Computed values

CdZn2S2Se (space group R3m); PBEsol; lowest q = 0 optical phonon frequency ν_opt (minus sign if imaginary) 38.70 cm-1
PtPd2Cd (space group P4/mmm); r2SCAN; lowest q = 0 optical phonon frequency ν_opt (minus sign if imaginary) 110.8 cm-1
InGaAl3N5 (space group R3m); PBEsol; lowest q = 0 optical phonon frequency ν_opt (minus sign if imaginary) 74.94 cm-1
Hg2Br3I (space group Cm), at 0.5 GPa; BEEF-vdW; lowest q = 0 optical phonon frequency ν_opt (minus sign if imaginary) 13.92 cm-1